DFT results

Task: estimate the SOGGA result for BrPSe (R3m, No. 160) (remark: doubtful: it includes the strain energy of another functional's geometry).
Answer: formation energy from the elements -0.19 eV atom⁻¹

Q: What does r2SCAN+D3(BJ) give for Cu2CdCl4 (P-42m)?
A: The formation energy from the elements is -0.87 eV atom⁻¹.

Q: What does HSE06 give for GeTa2 (I4/mmm, No. 139)?
A: The formation energy from the elements is -0.25 eV atom⁻¹.

Task: estimate the AM05 result for Al4As4CdS (R3m, No. 160).
Answer: formation energy from the elements -0.45 eV atom⁻¹

Q: What does SCAN give for HfZrCO (P4/mmm) (remark: doubtful: it includes the strain energy of another functional's geometry)?
A: The formation energy from the elements is -1.84 eV atom⁻¹.

Q: What does r2SCAN give for BiI6Li2Na (R3, No. 146)?
A: The formation energy from the elements is -1.18 eV atom⁻¹.

Q: What does rev-vdW-DF2 give for Cs2Ag2HfSe4 (C222)?
A: The formation energy from the elements is -1.03 eV atom⁻¹.

Task: estimate the rSCAN result for tetragonal perovskite cesium strontium chloride (remark: doubtful: it includes the strain energy of another functional's geometry).
Answer: formation energy from the elements -2.61 eV atom⁻¹